a substitutional S at the N dangling-bond site (two Si neighbours) close to the Si$_{3}$N$_{4}$/GaN polar-face interfaces (5.4 Å into amorphous Si$_{3}$N$_{4}$ from interface 1 (Ga face, (0001), of GaN)) was studied in r2SCAN (remark: one site in one model; shallow levels aren't counted), where its stable charge state q at E$_{F}$ = E$_{V}$ (GaN) equals 1 e and its q (E$_{F}$ at GaN CBM) equals 0.00 e.
Ge_Ga near the SiO$_{2}$/GaN polar-face interfaces (depth 3.2 Å in the GaN, Ga-polar (0001) face against SiO$_{2}$, interface 1) was studied in HSE06 (remark: one site in one model; shallow levels aren't counted), where its stable charge state q at E$_{F}$ = E$_{V}$ (GaN) equals 1 e and its q (E$_{F}$ at GaN CBM) equals 0.00 e.